DFT results

At the r2SCAN+D4 level, tetragonal CsK2AsO4 (I-42m, No. 121) shows an electron effective mass of 0.44 mₑ.
According to PET-MAD-S 1.6 (machine-learned potential), orthorhombic Cd4BeTe5 (Imm2, No. 44) has an atomic volume of 32.3 Å³/atom.
According to hybrid DFT (HSE06), monoclinic Sn2Pb3Se6 (C2, No. 5) has an electron effective mass of 0.41 mₑ.
Measurements on CaCl2 (phase not stated) find a refractive index of 1.52 (orthorhombic). At the DFT-PBEsol level, cubic CaCl2 (Fm-3m, No. 225) shows a one-third of the trace of the high-frequency dielectric tensor of 3.223, a n_∞ (orientational average) of 1.795 and a birefringence (n_e − n_o) of 0.000.
According to r2SCAN+D3(BJ), Mg3CdHgSeTe4 (Cm) (remark: doubtful: it includes the strain energy of another functional's geometry) has a formation energy referenced to the Imm2 phases of Cd4HgSeTe4 and Mg4HgSeTe4 of -3.756 meV/atom.
According to hybrid DFT (HSE06), tetragonal AgBS2 (I-42d, No. 122) has a computed bandgap of 3.04 eV.
At the TPSS level, Pb3CdS2Se2 (R-3m) (remark: doubtful: it includes the strain energy of another functional's geometry) shows a ΔE_f of -0.56 eV atom⁻¹.
At the BEEF-vdW level, cubic AgIn2 (Fm-3m, No. 225) (remark: without LO-TO splitting) shows an ω_max(Γ) of 110 cm^-1.